cubic (zinc blende) Al0.67Sc0.33N with 18.8 cation% substitutional Zn and compensating N vacancies (6.25% of N sites) (fully relaxed, single Al23Sc16Zn9N45 SQS) was studied in PBEsol (remark: the same calculation in HSE06 missed its lab check), where its calculated band gap (counting any defect levels) equals 1.24 eV.
The (211) surface of CoSi2 [Fm-3m] was studied in rev-vdW-DF2 (remark: not checked against measurements), where its work function equals 5.00 eV. When CoSi2 (Fm-3m) is measured, the work function is 4.4 eV.
the Rb + Tc system (two neutral atoms in free space) (lowest potential curve found, separated-atom asymptote set to zero) was studied in scalar-relativistic r2SCAN (remark: not checked against measurements; the basis may hold a barely bound electron too tightly), where its interaction energy (0.35 Å apart) equals 6556.0 eV.
Within HISS, substitutional F at the O site in a-InGaZnO with In:Ga:Zn = 4:2:3 (remark: a learned potential made the glass; not checked against measurements) is found to have a standard deviation over sites of the reaction energy of filling the O vacancy (from ½F2, charge 0 when empty and +1 when filled, Fermi level at the conduction band minimum) of 0.34 eV.
the reaction C2H4* → 2 CH2* on Co(0001) was studied in rev-vdW-DF2 (remark: not checked against measurements), where its reaction energy (each species adsorbed separately) equals 0.48 eV.
Within CCSD(T)//PBE0-D3(BJ), the gas-phase reaction GeF2 → GeF + F is found to have a bond dissociation enthalpy at 298 K of 545.4 kJ/mol.
Within r2SCAN-D4//PBE0-D3(BJ), the gas-phase reaction Ga(OtBu)3 → Ga(OtBu)2 + OtBu (remark: not checked against measurements) is found to have a bond dissociation enthalpy at 298 K of 354.2 kJ/mol.
Within HSE06 + Boltzmann transport with a constant mean free path, B1 scandium monoarsenide (geometry optimized at the r²SCAN level) (remark: not checked against measurements) is found to have a transverse orbital magnetoresistance Δρ/ρ (averaged over three axes, with field times mean free path at 100 T nm) of 1.5 %, a transverse orbital magnetoresistance Δρ/ρ (averaged over three axes, with field times mean free path at 1000 T nm) of 85 %, a longitudinal orbital magnetoresistance Δρ/ρ (averaged over three axes, with field times mean free path at 100 T nm) of 0.10 % and a longitudinal orbital magnetoresistance Δρ/ρ (averaged over three axes, with field times mean free path at 1000 T nm) of 1.5 %.